Computed values

We ran r2SCAN+SOC on Sn_Zn (next to 4 Mg and 8 Pt) in tetragonal MgPt4Zn3 in #139 (1 in 15) (remark: doubtful) and found that its DOS within ~0.4 eV of EF is 0.229 states/eV per atom.
When trigonal WCoGe in #157 is calculated with r2SCAN, the a is 6.022 Å and the c is 3.824 Å.
When a (001) film of CeSbTe (about 9 Å thick, with S for the outermost Te) is calculated with PBEsol+SOC, the DOS within ~0.2 eV of EF is 2.944 states/eV per atom, the maximum local spin moment is 0.652 μB and the maximum absolute local orbital moment is 0.939 μB.
When the (100) surface of Mn3Ga2Al in Cmmm (5.7 Å film) is calculated with HSE06, the magnetization M is 1.92 μB per atom.
We ran r2SCAN+rVV10 on the (010) surface of Nb3B4 in Immm (8.2 Å film) and found that its WF is 4.49 eV. When Nb3B4 (Immm) is measured, the work function is 3.88 eV (extrapolated to 0 K from linear high-temperature dependence).
When Ge_S[0] (site 1 of 2) in monoclinic La4GeAsS2 in #10 (32-atom cell) is calculated with LDA, the DOS within ~0.4 eV of EF is 0.282 states/eV per atom.
We ran r2SCAN on Hf substituting for Ti (site 1 of 3) in Ti5Rh3 in P4/mmm (1 in 20) and found that its DOS within ~0.4 eV of EF is 0.761 states/eV per atom.
We ran HISS on the (0001) surface of ZrCu3 in P63/mmc (8.4 Å film) and found that its DOS within ~0.2 eV of EF is 0.605 states/eV per atom.
We ran optB88-vdW on trigonal RuNi in #156 and found that its DOS within ~0.4 eV of EF is 1.361 states/eV per atom.
When As_S in monoclinic RaS2 in #15 (1 in 16) is calculated with GAM, the total magnetization of the cell is 0.999 μB and the maximum local spin moment is 0.292 μB.
When Cu_i[0] in monoclinic Ga6N5Sb in #6 (24-atom cell) is calculated with r2SCAN, the DOS within ~0.4 eV of EF is 0.080 states/eV per atom.
When tetragonal CaPt3Si in #107 is calculated with r2SCAN, the volume per atom is 17.8 Å3/atom.
When Se substituting for Nb in Ba3SrNb2O9 in P-3m1 (1 in 4) is calculated with vdW-DF2, the total magnetization of the cell is 1 μB and the maximum local spin moment is 0.182 μB.
When Sc_Ti (14-fold site) in tetragonal Ti5Ni3 in #123 (1 in 20) is calculated with r2SCAN, the a is 2.997 Å, the c is 12.82 Å, the average bond length at the dopant site (14 nearest neighbors) is 2.944 Å and the volume change per atom is 1.125 %.
We ran LDA on Co3N in P6322 and found that its DOS within ~0.4 eV of EF is 1.230 states/eV per atom, its spin polarisation near the Fermi level is -55.80 % and its maximum local spin moment is 1.014 μB.
When the (100) face of monoclinic RbAuSeS2 in #15 (9.1 Å film) is calculated with HSE06 (remark: doubtful: the cells may differ in a second way, such as a distortion that only some of them made, so their differences needn't come from the stated change), the CBM depth below vacuum is 2.81 eV.